Computed values

At the r2SCAN level, Mn3IrC (space group Pm-3m) shows a ρ of 10.22 g/cc, an energy of cohesion of 5.04 eV atom⁻¹ and an electronic DOS g(EF) of 0.479 per eV per atom.

According to r2SCAN, LiCu2Al (space group Fm-3m) has a ρ of 5.39 g/cc, a formation energy ΔEcp relative to the most competing phases of -13 meV/atom, an energy of cohesion of 3.45 eV atom⁻¹ and an electronic DOS g(EF) of 0.27 per eV per atom.